Task: estimate the DFT-LDA result for a 2D form of ReMoTe4.
Answer: density of states within about 0.2 eV of the Fermi level 0.361 states/eV per atom

Q: What does GGA-PBEsol give for orthorhombic Ni4CoSi10 [Immm, No. 71] (+2.4% equibiaxial strain in (001), other strain components zero)?
A: The calculated band gap is 0.00 eV.

Task: estimate the GGA-PBE result for a sheet of Ge2SbAlS5 (+0.8% biaxial strain in its plane) (remark: doubtful).
Answer: electron affinity 4.12 eV

Q: What does GGA-PBE give for cubic ordered In0.75Ga0.25P [P-43m, No. 215]?
A: The electron effective mass is 0.05 electron masses.

Task: estimate the rev-vdW-DF2 result for trigonal Al4B2N3P3 [P3m1, No. 156].
Answer: density 2.950 g/cm³, mean distance to the nearest neighbour 1.963 Å, lattice constant a 3.020 Å, lattice constant c 18.85 Å and mean distance from the P site to its first shell of neighbours 2.100 Å

Q: What does PW91 give for trigonal Si7C [P3m1, No. 156] (+1.6% strain along the [11-20] axis, no transverse cell relaxation)?
A: The calculated band gap is 0.00 eV.

Task: estimate the GGA-PBEsol result for monoclinic Ti2YLaO6 [Pm, No. 6].
Answer: density of states within about 0.2 eV of the Fermi level 0.315 states/eV per atom, spin polarisation near the Fermi level 93.83 % and largest spin moment on one atom 0.792 μB

Task: estimate the HSE06@PBE result for rhombohedral ZrLi8O6 [R-3, No. 148] (strained +1.8% in shear between [11-20] and [1-100]).
Answer: calculated band gap 6.97 eV